Relaxed structures from a DFT study of interstitial H near the interface of HfSiO4 on Si(001)

They can include metastable forms and reference structures, such as a clean host or a free molecule. Learned potentials proposed many of the starting structures, and made any amorphous part.

A periodic cell (H9Hf38O176Si246, net moment 1 μB), relaxed in HSE06:
469
Lattice="10.8885 10.8885 0 -10.8885 10.8885 0 -1.2979 0.0441 32.6726" pbc="T T T"
O 1.193 3.936 0.096
O 3.599 6.818 0.098
O 1.193 14.824 0.097
O 3.599 17.707 0.099
O -1.639 12.314 0.162
O 9.25 12.314 0.163
Si 4.826 5.771 0.448
Si 4.827 16.66 0.448
Si 0.246 5.226 0.474
Si -5.26 10.247 0.46
Si 5.628 10.247 0.46
Si 0.247 16.114 0.475
Si -3.461 8.657 0.644
Si 7.427 8.657 0.643
Si -2.778 13.388 0.637
Si 8.11 13.389 0.637
Si 2.552 7.926 0.733
Si -0.536 11.233 0.708
Si 10.352 11.233 0.709
Si 2.552 18.814 0.734
Si 2.274 2.887 0.764
Si 2.275 13.774 0.764
Si -1.563 4.182 1.739
Si -1.563 15.07 1.739
Si -4.439 6.874 1.803
Si 6.45 6.874 1.801
Si -4.399 12.129 1.77
Si 6.489 12.129 1.77
Si 3.845 4.15 1.91
Si -7.041 9.526 1.864
Si 3.846 9.526 1.863
Si -1.702 9.574 1.898
Si 9.185 9.573 1.897
Si 3.845 15.039 1.91
Si 1.042 1.413 2.06
Si 1.106 6.728 2.069
Si 1.041 12.301 2.06
Si 1.106 17.616 2.07
Si -3 5.49 3.097
Si -3.001 16.378 3.096
Si -0.33 8.175 3.23
Si -8.417 10.883 3.238
Si 2.471 10.882 3.238
Si -5.693 13.572 3.155
Si 5.195 13.571 3.155
Si -0.331 19.063 3.23
Si -0.311 2.85 3.297
Si -5.762 8.15 3.29
Si 5.125 8.149 3.287
Si -3.033 10.919 3.29
Si 7.855 10.918 3.289
Si -0.311 13.737 3.297
Si 2.509 5.429 3.391
Si 2.509 16.317 3.391
Si -4.323 14.973 4.498
Si 6.565 14.972 4.497
Si -1.695 6.818 4.568
Si -4.386 9.533 4.623
Si 1.083 9.524 4.573
Si 6.5 9.531 4.62
Si -7.078 12.273 4.578
Si -1.664 12.317 4.607
Si 3.81 12.272 4.577
Si 9.224 12.316 4.605
Si -1.697 17.705 4.567
Si 1.082 20.412 4.571
Si 1.084 4.104 4.687
Si 3.824 6.827 4.702
Si 1.082 14.991 4.687
Si 3.824 17.715 4.702
Si -0.273 10.92 5.918
Si 10.615 10.92 5.915
Si -5.668 16.314 5.942
Si 5.221 16.313 5.941
Si 2.448 2.71 5.981
Si -0.31 5.491 5.961
Si -3.021 8.168 5.966
Si 2.424 8.198 5.989
Si 7.864 8.166 5.964
Si -5.741 10.914 5.961
Si 5.146 10.909 5.959
Si 2.446 13.596 5.981
Si -3.011 13.66 5.958
Si 7.878 13.659 5.956
Si -0.312 16.378 5.961
Si 2.423 19.086 5.988
Si -1.646 4.115 7.327
Si -4.354 6.796 7.339
Si 1.056 6.837 7.318
Si -7.099 9.561 7.337
Si -1.633 9.551 7.277
Si 3.789 9.56 7.34
Si 9.251 9.551 7.271
Si -9.812 12.244 7.328
Si 1.077 12.242 7.332
Si -4.37 12.281 7.299
Si 6.519 12.276 7.293
Si -7.063 14.981 7.295
Si -1.647 15.004 7.332
Si 3.826 14.979 7.293
Si -4.356 17.684 7.342
Si 1.053 17.725 7.317
Si 2.446 5.465 8.634
Si -3.001 10.904 8.633
Si 7.886 10.901 8.632
Si 2.444 16.352 8.629
Si -0.282 2.738 8.676
Si -2.993 5.455 8.712
Si -5.733 8.176 8.678
Si -0.288 8.204 8.664
Si 5.154 8.175 8.683
Si -8.457 10.906 8.709
Si 2.432 10.904 8.715
Si -5.715 13.636 8.666
Si -0.283 13.626 8.679
Si 5.173 13.627 8.658
Si -2.996 16.343 8.719
Si -0.297 19.09 8.658
Si -1.669 1.368 10.011
Si -4.371 4.079 10.044
Si 1.109 4.109 10.008
Si -7.113 6.814 10.024
Si -1.628 6.846 10.032
Si 3.774 6.814 10.032
Si -9.832 9.528 10.039
Si -4.344 9.545 10.015
Si 6.545 9.544 10.018
Si -7.067 12.289 10.02
Si -1.67 12.257 10.018
Si 3.825 12.286 10.024
Si 1.109 14.998 10.008
Si -1.635 17.738 10.036
Si 1.065 9.526 10.055
Si -4.375 14.976 10.063
Si -3.033 2.694 11.405
Si -5.747 5.454 11.375
Si -0.248 5.482 11.355
Si -8.477 8.161 11.401
Si -2.994 8.188 11.399
Si 2.425 8.164 11.422
Si -11.205 10.895 11.365
Si -5.702 10.924 11.359
Si -0.318 10.894 11.372
Si 5.188 10.919 11.366
Si -3.036 13.58 11.416
Si -8.394 13.668 11.376
Si 2.495 13.669 11.374
Si -5.745 16.358 11.397
Si -0.252 16.371 11.353
Si -3 19.077 11.411
Si -1.634 4.109 12.642
Si -9.783 12.266 12.617
Si 1.105 12.27 12.618
Si -1.636 15.003 12.647
Si -4.375 6.806 12.717
Si -7.068 9.562 12.674
Si 3.838 9.555 12.701
Si -4.392 17.719 12.75
Si 1.073 6.797 12.808
Si -1.66 9.55 12.788
Si -4.407 12.231 12.833
Si 6.49 12.237 12.823
Si -7.055 15.008 12.814
Si 3.836 15.011 12.81
Si 1.072 17.69 12.8
Si -1.656 20.446 12.785
Si -0.228 2.754 13.917
Si -0.218 13.655 13.916
Si -3.025 5.393 14.02
Si -5.767 8.174 14.022
Si -8.439 10.929 13.985
Si 2.453 10.933 13.983
Si -3.029 16.292 14.023
Si -0.318 8.167 14.145
Si 5.171 8.243 14.128
Si -0.315 19.059 14.141
Si 2.474 5.473 14.192
Si -3.044 10.854 14.192
Si 7.844 10.858 14.194
Si -5.732 13.633 14.226
Si 5.159 13.629 14.217
Si 2.479 16.375 14.181
Si -1.582 1.444 15.269
Si -1.57 12.337 15.256
Si 1.063 4.034 15.403
Si -1.802 6.818 15.408
Si -9.73 9.558 15.369
Si 1.16 9.559 15.363
Si 1.071 14.94 15.395
Si -1.797 17.716 15.409
Si -4.276 4.066 15.544
Si -7.021 6.892 15.528
Si 3.862 6.873 15.532
Si -7.209 12.264 15.484
Si 3.676 12.276 15.485
Si -4.272 14.96 15.55
Si 6.522 9.488 15.672
Si -4.007 9.749 16.118
Si -0.498 5.3 16.561
Si -11.021 11.072 16.559
Si -0.115 11.084 16.557
Si -0.489 16.2 16.558
Si -5.269 5.862 16.674
Si -5.255 16.76 16.687
Si -2.526 2.963 16.782
Si 2.738 8.533 16.803
Si -8.135 8.556 16.811
Si 4.895 10.792 16.812
Si -2.515 13.855 16.774
Si -3.567 7.505 16.888
Si -5.976 10.829 16.854
Si -8.878 13.317 16.869
Si 2.017 13.34 16.861
Si -3.556 18.43 16.875
H -3.096 10.381 17.14
O -1.52 4.194 17.215
O -1.508 15.089 17.206
O -9.987 12.142 17.304
O 0.913 12.163 17.302
O -7.038 9.671 17.521
O 3.839 9.651 17.505
H -0.843 10.336 17.605
H -0.895 21.215 17.589
O 0.301 6.182 17.661
O 0.31 17.081 17.659
O -2.685 2.061 18.099
H -5.671 5.493 18.054
O 5.349 11.702 18.104
O -5.61 11.794 18.134
O -2.674 12.966 18.099
H -5.637 16.394 18.073
O -8.8 8.214 18.265
O 2.068 8.215 18.26
O -8.543 13.84 18.361
O 2.355 13.864 18.352
O -3.248 7.448 18.498
O -3.248 18.425 18.486
Hf 0.578 7.175 19.29
Hf 0.588 18.066 19.292
O 3.151 11.546 19.617
Si -6.135 11.921 19.643
Si 4.783 11.897 19.601
O -7.759 11.55 19.672
O -0.981 8.567 19.764
O -11.215 11.349 19.831
O -0.329 11.35 19.826
O -0.973 19.457 19.766
Hf -7.692 9.43 19.892
Hf 3.187 9.431 19.881
Hf -2.061 1.737 19.957
O -1.068 5.892 20.022
Hf -2.061 12.626 19.954
Hf -9.374 13.011 20.009
Hf 1.523 13.008 19.986
O -1.071 16.786 20.009
O -6.738 7.747 20.086
O 4.147 7.75 20.062
O -0.128 3.267 20.163
O 5.086 13.348 20.218
O -0.115 14.16 20.156
O 1.947 6.271 20.3
O -9.62 9.229 20.316
O 1.262 9.231 20.314
O -3.389 11.291 20.305
O 7.496 11.294 20.306
O -5.816 13.357 20.279
O -6.554 15.957 20.262
O 4.341 15.952 20.256
O 1.951 17.154 20.303
Hf -2.646 7.287 20.368
Hf -2.645 18.188 20.358
O -2.567 3.652 20.455
Si -0.238 9.853 20.491
O -5.695 10.555 20.471
O 5.195 10.551 20.472
O -2.559 14.543 20.451
Si -0.23 20.741 20.497
Si -1.179 4.399 20.734
Si 3.51 6.397 20.72
Si -1.171 15.291 20.724
Si 3.514 17.274 20.73
Si -6.659 14.541 21.033
Si 4.25 14.522 21.005
O -8.201 14.101 21.105
O 2.71 14.078 21.086
O -3.306 8.99 21.262
O 7.587 8.996 21.264
Si -4.271 10.37 21.437
Si 6.615 10.373 21.44
O -3.836 6.233 21.673
O -3.835 17.128 21.663
O -9.512 11.856 21.9
O 1.38 11.852 21.881
O 3.16 9.774 22.047
O -1.566 1.661 22.109
O -7.728 9.777 22.058
O -0.624 9.915 22.052
O -1.567 12.554 22.107
O -0.615 20.8 22.057
O -0.94 4.741 22.307
O -7.28 6.598 22.307
O 3.606 6.618 22.296
O -0.93 15.636 22.296
O -1.601 18.261 22.345
O -1.602 7.37 22.356
O -6.004 14.8 22.524
O 4.907 14.772 22.499
O -5.158 9.252 22.605
O 5.732 9.255 22.605
Si -8.233 11.197 22.721
Si 2.654 11.194 22.709
O -3.975 11.455 22.656
O 6.912 11.459 22.658
O -7.076 12.26 22.938
O 3.814 12.252 22.931
Si -2.877 12.56 23.122
Si 8.015 12.559 23.126
Si -1.235 6.046 23.229
Hf -3.551 8.012 23.193
Si -1.232 16.938 23.219
Hf -3.548 18.901 23.188
Hf -4.331 5.043 23.335
Hf -6.762 8.204 23.333
Hf 4.126 8.21 23.332
Hf -11.081 11.285 23.314
Hf -0.195 11.288 23.306
Hf -4.333 15.937 23.333
O -3.552 3.111 23.374
O -3.564 13.999 23.365
O -5.158 6.971 23.894
O 5.73 6.972 23.889
O -8.806 7.996 24.038
O 2.082 7.996 24.038
O -2.642 5.908 24.065
O -9.053 10.904 24.101
O 1.833 10.903 24.089
O -2.639 16.8 24.055
O 0.04 6.194 24.183
Hf -6.326 13.586 24.213
Hf 4.56 13.581 24.202
O 0.039 17.087 24.178
O -1.989 11.889 24.349
O 8.901 11.884 24.353
O -3.043 9.136 24.665
O 7.848 9.132 24.664
Si 1.333 6.826 24.892
Si 1.333 17.714 24.89
O -0.246 10.036 24.95
O -5.225 12.207 25.026
O 5.659 12.208 25.025
O -0.244 20.92 24.956
O -5.27 4.387 25.169
O 2.425 5.673 25.233
O -6.928 9.218 25.179
O 3.958 9.222 25.18
O -5.262 15.279 25.175
O 2.423 16.558 25.229
O -7.884 14.019 25.341
O 3.003 14.017 25.333
Hf -9.158 9.44 25.727
Hf 1.728 9.444 25.721
Hf -2.036 10.325 25.799
Hf 8.852 10.32 25.801
Si 2.519 4.398 26.223
O 0.945 7.693 26.2
Si 2.52 15.283 26.218
O 0.948 18.577 26.201
Si -4.986 11.993 26.584
Si 5.902 11.993 26.583
Si -6.377 9.281 26.705
Si 4.509 9.283 26.706
O -3.453 11.568 26.922
O 7.434 11.564 26.92
O 1.069 15.16 26.948
O -1.071 1.176 26.968
O 1.068 4.274 26.951
O -1.07 12.068 26.967
O -5.259 8.173 27.078
O 5.628 8.176 27.079
O -5.838 10.741 27.087
O 5.047 10.744 27.088
Hf -5.182 4.429 27.216
O -9.7 10.643 27.212
O 1.192 10.65 27.204
Hf -5.18 15.318 27.221
O -5.263 13.391 27.308
O 5.632 13.391 27.308
O -1.916 9.186 27.416
O -1.916 20.07 27.418
O -7.743 9.12 27.535
O 3.143 9.121 27.537
O -7.303 15.505 27.456
O 3.586 15.502 27.451
O -3.266 4.722 27.743
O -3.265 15.609 27.746
Si -10.692 11.666 27.831
Si 0.198 11.669 27.828
O -9.771 12.902 28.412
O 1.118 12.904 28.413
Si -5.105 7.656 28.631
Si 5.783 7.658 28.631
O -5.71 6.147 28.651
Hf -2.488 11.986 28.682
Hf 8.398 11.985 28.681
O -5.71 17.037 28.652
Hf 0.589 4.093 28.792
Hf 0.591 14.983 28.79
O -1.329 3.209 28.889
Si -2.423 8.897 28.911
O -1.327 14.097 28.892
Si -2.424 19.784 28.914
Si -2.25 4.597 28.991
O -3.521 7.694 29
Si -2.248 15.485 28.994
O -3.522 18.582 29.002
O -0.93 5.604 29.074
O -7.365 11.733 29.082
O 3.523 11.735 29.083
O -0.929 16.493 29.074
O -11.487 11.19 29.194
O -0.595 11.188 29.191
O -3.048 10.271 29.479
O 7.838 10.27 29.478
O -6 8.564 29.598
O 4.888 8.565 29.599
Si -8.593 12.582 29.59
Si 2.296 12.583 29.591
O -5.637 14.705 29.559
O 5.25 14.704 29.558
Hf 3.673 5.041 29.713
O 1.607 5.712 29.656
Hf -7.55 9.782 29.687
Hf 3.338 9.783 29.687
Hf 3.674 15.93 29.713
O 1.609 16.601 29.654
O -1.098 8.505 29.83
O -3.718 12.968 29.786
O 7.17 12.967 29.787
O -1.099 19.393 29.833
O -9.286 8.784 29.938
O 1.602 8.785 29.938
O -8.491 14.194 29.897
O 2.398 14.196 29.898
O -3.169 4.55 30.334
O -3.167 15.439 30.336
Si -4.34 3.4 30.436
Hf 0.163 7.012 30.412
Si -4.34 14.288 30.436
Hf 0.165 17.901 30.412
O -9.324 11.556 30.619
O 1.564 11.558 30.62
Hf -10.708 10.098 30.752
Hf 0.181 10.098 30.751
O 3.965 5.383 31.602
O -7.044 10.261 31.585
O 3.844 10.262 31.585
O 3.966 16.272 31.602
O -0.949 6.095 31.743
O -0.947 16.983 31.743
H 6.556 8.301 31.949
H -4.331 8.3 31.95
O -4.766 14.074 31.97
O 6.123 14.075 31.97
O 0.407 8.418 32.066
O -11.927 10.782 32.075
O -1.039 10.782 32.074
O 0.409 19.307 32.067
H -9.22 13.119 32.336
H 1.669 13.119 32.337

A periodic cell (H9Hf38O176Si246, charge -1), relaxed in HSE06:
469
Lattice="10.8885 10.8885 0 -10.8885 10.8885 0 -1.2979 0.0441 32.6726" pbc="T T T"
O 1.189 3.933 0.099
O 3.596 6.815 0.099
O 1.19 14.822 0.098
O 3.596 17.704 0.098
O -1.639 12.311 0.164
O 9.251 12.31 0.164
Si 4.825 5.769 0.446
Si 4.825 16.659 0.446
Si 0.245 5.225 0.476
Si -5.263 10.245 0.455
Si 5.626 10.245 0.461
Si 0.246 16.114 0.474
Si -3.464 8.656 0.645
Si 7.425 8.656 0.646
Si -2.777 13.387 0.638
Si 8.112 13.386 0.638
Si 2.551 7.925 0.735
Si -0.536 11.23 0.709
Si 10.354 11.23 0.709
Si 2.551 18.814 0.734
Si 2.271 2.884 0.766
Si 2.272 13.774 0.767
Si -1.565 4.181 1.742
Si -1.565 15.07 1.741
Si -4.443 6.873 1.804
Si 6.447 6.872 1.803
Si -4.402 12.127 1.768
Si 6.487 12.128 1.771
Si 3.843 4.148 1.91
Si -7.044 9.525 1.863
Si 3.844 9.524 1.866
Si -1.706 9.573 1.899
Si 9.184 9.572 1.899
Si 3.842 15.039 1.911
Si 1.039 1.411 2.063
Si 1.104 6.727 2.071
Si 1.038 12.3 2.062
Si 1.104 17.616 2.069
Si -3.005 5.488 3.1
Si -3.004 16.376 3.099
Si -0.335 8.174 3.232
Si -8.42 10.88 3.241
Si 2.467 10.881 3.241
Si -5.697 13.569 3.157
Si 5.191 13.571 3.158
Si -0.334 19.062 3.233
Si -0.314 2.847 3.301
Si -5.767 8.149 3.292
Si 5.123 8.146 3.291
Si -3.038 10.918 3.29
Si 7.853 10.917 3.291
Si -0.315 13.737 3.3
Si 2.506 5.426 3.392
Si 2.505 16.317 3.393
Si -4.328 14.97 4.5
Si 6.559 14.972 4.502
Si -1.702 6.817 4.571
Si -4.392 9.533 4.626
Si 1.076 9.523 4.575
Si 6.498 9.53 4.625
Si -7.082 12.271 4.581
Si -1.67 12.316 4.609
Si 3.805 12.272 4.58
Si 9.22 12.315 4.61
Si -1.701 17.704 4.571
Si 1.078 20.411 4.576
Si 1.08 4.101 4.69
Si 3.82 6.823 4.704
Si 1.078 14.992 4.69
Si 3.818 17.715 4.705
Si -0.281 10.919 5.922
Si 10.611 10.918 5.922
Si -5.673 16.31 5.947
Si 5.214 16.313 5.947
Si 2.443 2.706 5.985
Si -0.316 5.489 5.963
Si -3.029 8.167 5.97
Si 2.419 8.195 5.988
Si 7.862 8.165 5.97
Si -5.747 10.911 5.966
Si 5.141 10.909 5.962
Si 2.441 13.597 5.985
Si -3.018 13.658 5.963
Si 7.872 13.658 5.96
Si -0.317 16.378 5.966
Si 2.418 19.085 5.994
Si -1.653 4.115 7.332
Si -4.363 6.798 7.347
Si 1.05 6.836 7.318
Si 9.249 9.548 7.282
Si -7.106 9.56 7.346
Si -1.644 9.552 7.282
Si 3.782 9.558 7.34
Si -9.815 12.24 7.337
Si 1.069 12.244 7.335
Si -4.377 12.279 7.304
Si 6.511 12.277 7.298
Si -7.068 14.976 7.302
Si -1.655 15.003 7.335
Si 3.817 14.981 7.3
Si -4.361 17.682 7.346
Si 1.047 17.724 7.324
Si 2.438 5.463 8.634
Si -3.016 10.9 8.643
Si 7.877 10.9 8.635
Si 2.437 16.354 8.641
Si -0.29 2.737 8.68
Si -3.001 5.455 8.717
Si -5.743 8.175 8.691
Si -0.295 8.202 8.663
Si 5.146 8.173 8.684
Si -8.462 10.902 8.723
Si 2.425 10.902 8.713
Si -5.724 13.629 8.675
Si -0.293 13.626 8.684
Si 5.166 13.63 8.664
Si -3.002 16.342 8.724
Si -0.296 19.09 8.673
Si -1.679 1.366 10.014
Si 1.102 4.108 10.01
Si -7.125 6.816 10.041
Si 3.766 6.811 10.034
Si -1.636 6.85 10.034
Si -4.359 9.546 10.033
Si 6.534 9.543 10.02
Si -7.07 12.28 10.038
Si -1.683 12.257 10.022
Si 3.815 12.284 10.023
Si 1.097 14.999 10.015
Si -1.64 17.736 10.044
Si -4.384 4.085 10.053
Si -9.828 9.522 10.062
Si 1.057 9.526 10.053
Si -4.384 14.975 10.065
Si -3.043 2.697 11.405
Si -5.75 5.463 11.389
Si -0.257 5.483 11.354
Si -8.469 8.166 11.44
Si -3.004 8.182 11.406
Si 2.416 8.163 11.42
Si -11.214 10.895 11.368
Si -5.723 10.909 11.396
Si -0.328 10.891 11.37
Si 5.177 10.92 11.369
Si -3.052 13.579 11.42
Si -8.406 13.666 11.379
Si 2.487 13.665 11.375
Si -5.758 16.353 11.402
Si -0.256 16.374 11.368
Si -3.011 19.076 11.412
Si -1.645 4.113 12.641
Si -9.79 12.26 12.62
Si 1.093 12.266 12.616
Si -1.651 15 12.647
Si -4.397 6.825 12.733
Si -7.07 9.548 12.748
Si 3.826 9.554 12.702
Si -4.402 17.715 12.75
Si 1.064 6.799 12.806
Si -1.673 9.556 12.788
Si -4.416 12.233 12.848
Si 6.48 12.239 12.825
Si -7.065 14.999 12.821
Si 3.824 15.008 12.808
Si 1.065 17.687 12.824
Si -1.666 20.443 12.784
Si -0.239 2.756 13.905
Si -0.244 13.64 13.914
Si -3.039 5.4 14.012
Si -8.482 10.925 14.019
Si 2.439 10.931 13.986
Si -3.046 16.283 14.027
Si -5.715 8.206 14.135
Si -0.331 8.168 14.14
Si 5.163 8.243 14.126
Si 2.462 5.473 14.189
Si -3.062 10.843 14.213
Si 7.839 10.863 14.191
Si -5.758 13.619 14.25
Si 5.152 13.635 14.219
Si 2.477 16.356 14.199
Si -0.332 19.068 14.152
Si -1.59 1.454 15.266
Si -1.595 12.33 15.267
Si 1.042 4.04 15.393
Si -1.817 6.826 15.405
Si -9.76 9.537 15.407
Si 1.142 9.558 15.366
Si 1.049 14.924 15.388
Si -1.811 17.711 15.401
Si -4.28 4.074 15.546
Si -7.039 6.866 15.544
Si 3.853 6.873 15.529
Si -7.242 12.259 15.519
Si 3.666 12.277 15.481
Si -4.292 14.955 15.556
H -7.113 9.54 15.682
Si -4.402 9.48 15.684
Si 6.517 9.49 15.666
Si -0.509 5.311 16.553
Si -11.043 11.076 16.559
Si -0.14 11.079 16.561
Si -0.502 16.196 16.552
Si -5.269 5.862 16.686
Si -5.264 16.765 16.689
Si -2.533 2.972 16.775
Si 2.731 8.536 16.799
Si -7.993 8.675 16.753
Si 4.89 10.795 16.804
Si -2.531 13.856 16.779
Si -3.576 7.54 16.872
Si -6.044 10.757 16.856
Si -8.902 13.33 16.862
Si 1.997 13.329 16.856
Si -3.561 18.432 16.87
O -1.528 4.206 17.214
O -1.525 15.091 17.207
O 0.898 12.148 17.308
O -10.008 12.153 17.302
O 3.834 9.654 17.501
H -0.9 10.334 17.593
O 0.303 17.075 17.645
H -0.946 21.261 17.599
O 0.298 6.191 17.652
O -6.953 9.674 17.824
O -2.689 2.075 18.097
H -5.623 5.478 18.075
O 5.348 11.704 18.096
O -5.547 11.775 18.093
O -2.667 12.954 18.098
H -5.65 16.405 18.074
O -8.751 8.241 18.221
O 2.068 8.22 18.26
O 2.347 13.853 18.344
O -8.567 13.868 18.351
O -3.245 7.528 18.482
O -3.244 18.437 18.479
Hf 0.653 18.124 19.223
Hf 0.582 7.172 19.285
O 3.156 11.545 19.617
Si -6.103 11.925 19.595
Si 4.787 11.9 19.595
O -7.734 11.587 19.675
O -0.948 19.469 19.748
O -0.968 8.574 19.76
Hf -7.658 9.428 19.841
O -11.204 11.366 19.83
O -0.307 11.355 19.826
Hf -2.048 1.748 19.947
Hf 3.194 9.432 19.872
O -1.07 5.9 20.011
Hf -2.042 12.639 19.952
Hf -9.353 13.012 20
Hf 1.522 13.004 19.98
O -1.063 16.798 19.991
O 4.152 7.752 20.059
O -0.109 14.163 20.145
O -0.12 3.273 20.161
O -6.725 7.749 20.173
O -5.789 13.369 20.236
O 5.085 13.352 20.21
O 1.954 6.268 20.291
Hf -2.644 7.306 20.349
O 1.273 9.232 20.322
O -9.598 9.259 20.291
O -3.354 11.296 20.31
O 7.506 11.305 20.299
O -6.537 15.966 20.253
O 4.328 15.958 20.268
O 1.945 17.171 20.294
Hf -2.606 18.198 20.338
O -2.546 14.552 20.448
O -2.561 3.659 20.455
Si -0.225 9.857 20.491
O -5.671 10.578 20.467
O 5.205 10.554 20.463
Si -0.206 20.753 20.482
Si -1.171 4.405 20.726
Si 3.517 6.396 20.713
Si -1.157 15.311 20.705
Si 3.496 17.273 20.761
Si -6.634 14.538 21.007
Si 4.247 14.523 21.001
O -8.176 14.107 21.093
O 2.71 14.071 21.085
O -3.299 8.998 21.254
O 7.606 9.005 21.256
Si -4.262 10.385 21.429
Si 6.629 10.377 21.427
O -3.828 6.239 21.655
O -3.81 17.138 21.654
O -9.506 11.871 21.908
O 1.388 11.852 21.885
O 3.172 9.778 22.047
O -0.597 20.807 22.044
O -1.562 1.668 22.109
O -7.715 9.79 22.081
O -0.616 9.919 22.051
O -1.546 12.562 22.113
O -0.927 4.753 22.298
O -7.318 6.563 22.347
O 3.61 6.621 22.29
O -1.601 7.379 22.346
O -0.912 15.647 22.282
O -1.582 18.273 22.344
O -5.976 14.798 22.502
O 4.912 14.771 22.492
O -5.146 9.262 22.602
O 5.743 9.253 22.592
Si -8.226 11.206 22.724
Si 2.664 11.195 22.709
O -3.962 11.466 22.653
O 6.917 11.459 22.652
O -7.073 12.276 22.944
O 3.824 12.254 22.933
Si -2.863 12.567 23.12
Si 8.015 12.563 23.122
Si -1.233 6.056 23.218
Hf -3.554 8.022 23.179
Si -1.216 16.945 23.208
Hf -3.533 18.904 23.169
Hf -4.33 5.058 23.314
Hf -6.779 8.215 23.297
Hf 4.14 8.212 23.324
Hf -11.075 11.293 23.302
Hf -0.185 11.293 23.302
Hf -4.312 15.945 23.309
O -3.563 3.109 23.374
O -3.544 14.007 23.364
O -5.155 6.972 23.866
O 5.744 6.973 23.874
O -8.816 8.008 24.034
O 2.09 8.001 24.035
O -2.624 16.803 24.044
O -2.638 5.906 24.052
O -9.05 10.921 24.108
O 1.844 10.905 24.091
O 0.041 6.207 24.177
Hf -6.311 13.598 24.196
Hf 4.58 13.584 24.194
O 0.047 17.082 24.18
O 8.901 11.887 24.35
O -1.98 11.89 24.351
O -3.035 9.13 24.665
O 7.854 9.13 24.659
Si 1.336 6.832 24.885
Si 1.337 17.72 24.889
O -0.237 10.038 24.95
O -5.205 12.225 25.015
O 5.665 12.202 25.025
O -0.24 20.923 24.95
O -5.26 4.395 25.167
O 2.426 5.677 25.229
O -6.924 9.204 25.165
O 3.968 9.222 25.178
O -5.248 15.292 25.168
O 2.431 16.57 25.236
O -7.866 14.028 25.336
O 3.02 14.026 25.325
Hf -9.158 9.447 25.714
Hf 1.734 9.447 25.715
Hf -2.031 10.323 25.79
Hf 8.856 10.321 25.789
Si 2.529 4.402 26.217
O 0.951 7.697 26.197
Si 2.531 15.287 26.213
O 0.95 18.583 26.2
Si -4.978 11.999 26.572
Si 5.907 11.993 26.583
Si -6.371 9.281 26.688
Si 4.516 9.284 26.704
O 1.079 4.273 26.949
O -3.449 11.566 26.92
O 7.439 11.565 26.919
O 1.08 15.155 26.944
O -1.065 1.178 26.966
O -1.064 12.069 26.967
O -5.25 8.179 27.074
O 5.634 8.176 27.079
O -5.838 10.747 27.061
O 5.054 10.744 27.092
Hf -5.174 4.431 27.204
O -9.695 10.637 27.216
O 1.2 10.649 27.206
Hf -5.172 15.321 27.204
O -5.252 13.394 27.304
O 5.637 13.393 27.306
O -1.908 9.19 27.416
O -1.912 20.077 27.415
O -7.731 9.123 27.531
O 3.152 9.12 27.538
O -7.294 15.512 27.451
O 3.594 15.502 27.451
O -3.259 4.722 27.741
O -3.258 15.611 27.742
Si -10.688 11.663 27.828
Si 0.203 11.666 27.827
O -9.766 12.901 28.409
O 1.121 12.902 28.415
O -5.703 6.148 28.646
Si -5.099 7.659 28.625
Si 5.79 7.657 28.631
Hf -2.484 11.983 28.677
Hf 8.403 11.984 28.677
O -5.7 17.036 28.653
Hf 0.596 4.093 28.788
Hf 0.597 14.983 28.784
O -1.322 3.209 28.887
Si -2.417 8.898 28.908
O -1.321 14.098 28.888
Si -2.418 19.787 28.909
Si -2.244 4.596 28.989
O -3.515 7.695 28.996
Si -2.243 15.485 28.99
O -3.515 18.583 29.001
O -0.924 5.604 29.073
O -7.359 11.732 29.079
O 3.526 11.734 29.088
O -0.924 16.493 29.071
O -11.482 11.191 29.194
O -0.591 11.186 29.19
O -3.044 10.27 29.478
O 7.844 10.271 29.479
O -5.994 8.563 29.597
O 4.894 8.563 29.601
Si -8.588 12.581 29.586
Si 2.297 12.583 29.594
O -5.635 14.701 29.563
O 5.254 14.704 29.563
Hf 3.683 5.04 29.708
O 1.612 5.711 29.655
Hf -7.546 9.778 29.676
Hf 3.343 9.779 29.684
Hf 3.682 15.93 29.707
O 1.614 16.601 29.65
O -1.094 8.503 29.83
O -3.71 12.967 29.785
O 7.177 12.967 29.785
O -1.093 19.394 29.83
O -9.283 8.783 29.934
O 1.606 8.785 29.938
O -8.485 14.194 29.892
O 2.401 14.196 29.897
O -3.163 4.55 30.333
O -3.163 15.438 30.332
Si -4.334 3.399 30.435
Hf 0.167 7.01 30.411
Si -4.334 14.286 30.435
Hf 0.169 17.9 30.408
O -9.32 11.557 30.616
O 1.564 11.561 30.624
Hf -10.703 10.099 30.75
Hf 0.184 10.098 30.752
O 3.966 5.385 31.601
O -7.044 10.257 31.579
O 3.844 10.258 31.585
O 3.966 16.274 31.6
O -0.945 6.093 31.743
O -0.943 16.982 31.741
H -4.334 8.297 31.951
H 6.553 8.3 31.951
O -4.76 14.073 31.969
O 6.129 14.073 31.97
O 0.409 8.418 32.066
O -11.923 10.781 32.075
O -1.038 10.78 32.075
O 0.41 19.307 32.064
H -9.225 13.116 32.337
H 1.667 13.117 32.341
